Calculated properties

When F on O's site next to Zr on Hf's site in HfO2 (space group Pca21) is calculated with PBE0, the binding energy (positive if they attract) (F_O(+1) + Zr_Hf(0) → F_O–Zr_Hf(+1)) is 0.00 eV and the binding energy (positive if they attract) (F_O(0) + Zr_Hf(0) → F_O–Zr_Hf(0)) is 0.34 eV.